Simulation summary

Crystal & Case & Functional & Result \\
\hline
aqueous [Nb(O2)3(H2O)]⁻ & roughly capped octahedral, singlet, ligand bound by 6 O; ligand, in any protonation state: peroxide & ωB97M-V/SMD//B3LYP-D4 with no outer waters & energy of the highest occupied molecular orbital -9.127 eV; lowest unoccupied molecular orbital (LUMO) energy (state may be diffuse) 0.764 eV; ΔE_solv (continuum model) -351.1 kJ mol⁻¹; dipole moment μ about the centre of mass 11.16 D \\
aqueous-phase [Cu(H2PO4)2(H2O)4] & octahedral, doublet, ligand bound by 2 phosphoryl O, protonated at phosphoryl O ×4; ligand, in any protonation state: phosphate & ωB97M-V/SMD//B3LYP-D4 with no outer waters & energy of the highest occupied molecular orbital -10.655 eV; lowest unoccupied molecular orbital (LUMO) energy (state may be diffuse) -0.673 eV; ΔE_solv (continuum model) -169.5 kJ mol⁻¹; dipole moment μ 11.18 D \\
[Si(C4H3O6)(OH)3]2− in water & trigonal bipyramidal, singlet, ligand bound by 1 alcohol O and 1 carboxyl O, protonated at alcohol O; ligand, in any protonation state: L-tartrate & ωB97M-V/SMD//B3LYP-D4 with no outer waters & energy of the highest occupied molecular orbital -9.588 eV; lowest unoccupied molecular orbital (LUMO) energy (state may be diffuse) 0.840 eV; ΔE_solv (continuum model) -790.2 kJ mol⁻¹; dipole moment μ about the centre of mass 10.07 D \\
[CoCl(H2O)5]²⁺ dissolved in water & S = 0 state in an octahedral environment & ωB97M-V/SMD//B3LYP-D4 with no outer waters & energy of the highest occupied molecular orbital -10.973 eV; lowest unoccupied molecular orbital (LUMO) energy (state may be diffuse) -1.569 eV; ΔE_solv (continuum model) -978.8 kJ mol⁻¹; dipole moment μ about the centre of mass 8.28 D \\